Computed values

Task: estimate the DFT-r2SCAN result for BaCaTi2O6 in I4mm.
Answer: E_f -3.38 eV/atom

Q: What does DFT-PBEsol give for RhLuH3 in #221?
A: The logarithmic average phonon frequency ω_log is 19.7 meV, the clean-limit London penetration depth is 44 nm, the coherence length ξ of the defect-free superconductor is 103 nm, the relative spread of the superconducting gap Δk across the Fermi surface is 17 % and the λ × mean-squared phonon energy is 1477 meV².

Q: What does DFT-r2SCAN give for Al5Cu3 in #216?
A: The V/N is 15.6 Å³ per atom.

Q: What does DFT-r2SCAN give for SnF3 in #139?
A: The V/N is 14.7 Å³ per atom.

Task: estimate the DFT-HSE06 result for AuNaS2 in #38.
Answer: calculated bandgap 1.17 eV

Task: estimate the DFT-r2SCAN result for NaGeTaO5 in #15.
Answer: E_f -2.50 eV/atom

Task: estimate the DFT-r2SCAN result for cubic Laves phase Mg2Th.
Answer: net spin moment 0.00 μ_B/atom

Task: estimate the DFT-r2SCAN result for Tl2MoO4 in Fd-3m.
Answer: calculated bandgap 2.10 eV

Q: What does r²SCAN+rVV10 give for IrBr3 in #12?
A: The E_f is -0.39 eV/atom.
Measurements on it find a formation enthalpy of -177.8 kJ/mol (298.15 K).

Task: estimate the DFT-r2SCAN result for MgAuIn in Pnma.
Answer: crystal density 9.02 g/cm3, decomposition energy (negative if stable) 57 meV/atom, cohesive energy Ec 2.92 eV/atom and DOS(EF) 0.30 per eV per atom

Q: What does r²SCAN+rVV10 give for Ti3O in #163?
A: The E_f is -1.56 eV/atom.

Task: estimate the r²SCAN+rVV10 result for Cd7In2Te10 in C2.
Answer: E_f -0.48 eV/atom